DFT results

[optB88-vdW//rev-vdW-DF2] dissociation of adsorbed MoOCl4 into adsorbed MoOCl3 and Cl on CH3-precovered Mo(110) (7.1 CH3 per nm²), cell cross-section 1.12 nm^2 (remark: the same calculation in rev-vdW-DF2 missed its lab check on clean surfaces' barriers; the barrier may be too high, as the path starts above the reactants' lowest state; the layer rearranges into a higher form than its reference, and a lower one may exist): apparent activation energy relative to the gas-phase reactant = -2.11 eV
[RPBE//rev-vdW-DF2] the reaction SiH4* → SiH3* + H* on Rh(111) precovered with 1.3 acac per nm², 1.57 nm² cell, acac: acetylacetonate (remark: the path may rise further; only an estimate, as no saddle converged; further bonds break past the saddle): apparent activation energy relative to the gas-phase reactant = 0.16 eV
[RPBE//rev-vdW-DF2] reaction Ru(EtCp)(dmpd)* → Ru(CH3C(CH)CHC(CH2)CH3)(EtCp)* + H* on Ru(0001) precovered with 5.0 O per nm², 1.59 nm² cell, dmpd: 2,4-dimethylpentadienyl (remark: any barrier to entering the layer is left out): apparent activation energy relative to the gas-phase reactant = 1.79 eV
[RPBE//rev-vdW-DF2] O2* → 2 O* on PF3-precovered Ir(111) (2.9 PF3/nm²), cell cross-section 1.03 nm^2 (remark: any barrier to entering the layer is left out): apparent activation energy relative to the gas-phase reactant = -0.59 eV
[r²SCAN+rVV10//rev-vdW-DF2] the reaction Ni(iPr-dad)2* → Ni(iPr-dad)* + iPr-dad* on Ni-terminated δ-Ni2Si(100) (axes b < a < c), iPr-dad: 1,4-diisopropyl-1,4-diazabutadiene (remark: the same calculation in rev-vdW-DF2 missed its lab check): apparent activation energy relative to the gas-phase reactant = -1.75 eV
[rev-vdW-DF2] reaction Cu(dmap)2* → Cu(CH3N(CH3)CH2CH(CH2)O)(dmap)* + H* on Al-terminated θ-CuAl2(001) precovered with 1.6 dmap per nm², 1.83 nm² cell, dmap: 1-dimethylamino-2-propoxide (remark: this method missed its lab check on clean surfaces' barriers; the surface itself rearranges; the layer rearranges into a higher form than its reference, and a lower one may exist; a lower path, on which other bonds change too, may exist): apparent activation energy relative to the gas-phase reactant = -1.05 eV